Computed values

Crystal	Space group	System	experimental value	Method	Remark	Formation enthalpy [eV atom⁻¹]
RhAs₂	P2₁/c	-	-	MACE-MPA-0 (machine-learned potential)	-	-0.50
Mn₂Co₄Ga₂C	I4/mmm	-	-	PET-OMat-S (machine-learned potential)	-	-0.18
SrLa₂Ag₆	P6/mmm	-	-	AM05	doubtful: it includes the strain energy of another functional's geometry	-0.22
Ti₄ZnGeC₂	P-6m2	-	-	HSE06	doubtful: it includes the strain energy of another functional's geometry	-0.80
Sr₃Ru₄Sn₄	I-43m	-	-	PBEsol	-	-0.33
PbSnSe2	P4/nmm	-	-	MS0	doubtful: it includes the strain energy of another functional's geometry	-0.42
Ba₃Al₂Bi₄	C2/m	-	-	PBEsol	-	-0.60
BaSr2In3	P4/mmm	-	-	optB88-vdW	doubtful: it includes the strain energy of another functional's geometry	-0.50
Ca₄LaSe₅	I4/mmm	-	-	PET-OMat-S (machine-learned potential)	-	-2.00
AlGeTe₃	Cmc2₁	2D form, 1-layer	-	r²SCAN+rVV10	-	-0.17
La2YScO6	P-6m2	-	-	HSE06	-	-3.40
CoPd₅Cu₆Sn₄	Fmmm	-	-	r2SCAN	-	-0.19
Sc₂S₃	Fddd	-	formation enthalpy -1171.5 kJ/mol (298 K)	vdW-DF3-opt1	doubtful: it includes the strain energy of another functional's geometry	-2.13
Mn₅PtC₂	Immm	-	-	PBEsol	-	-0.14
Zr2TiN2	C2/m	-	-	r²SCAN+rVV10	doubtful: it includes the strain energy of another functional's geometry	-1.74
MgZn₂Hg₂S₃Se₂	C2	-	-	PBEsol	-	-0.61
Pb₄Cd₃TeS₂Se₄	Cm	-	-	PBEsol	-	-0.46
Mg₄ZnSn₃	P4/mmm	-	-	HSE06	doubtful: it includes the strain energy of another functional's geometry	-0.08
Y₃Sc₂	R-3m	-	-	WC	doubtful: it includes the strain energy of another functional's geometry	0.08
Ce2U2B3C5	Pmm2	-	-	PBEsol	-	-0.34
NbMoPt₄	Pmmm	-	-	PET-OMat-S (machine-learned potential)	-	-0.54
Si₂CSn	Fmm2	-	-	HSE06	doubtful: it includes the strain energy of another functional's geometry	0.42
Ga₂Te₃	Cc	-	Ga2Te3 (F-43m): formation enthalpy -193 kJ/mol (298 K, calorimetry)	r2SCAN	-	-0.40
HfRhAs	Pnma	-	-	PBEsol	-	-1.03
Ru₂PtAg	R3m	-	-	PET-OMAD-S (machine-learned potential)	-	0.13
TaCoCuAl	F-43m	-	-	optB86b-vdW	doubtful: it includes the strain energy of another functional's geometry	-0.29
ZnTa₂N₄	Fd-3m	-	-	LDA	-	-1.40
NbPtAu	Cmcm	-	-	SevenNet-l3i5 (machine-learned potential)	-	-0.45
TaNbW2	F-43m	-	-	optB88-vdW	doubtful: it includes the strain energy of another functional's geometry	-0.07
Rh4Cu	I4/m	-	-	OFR2	doubtful: it includes the strain energy of another functional's geometry	0.04
BaBi5	Immm	-	-	SCAN+rVV10	doubtful: it includes the strain energy of another functional's geometry	-0.33
Hf₃N₄	Pnma	-	-	PET-OMAD-S+D3(BJ) (machine-learned potential)	-	-1.89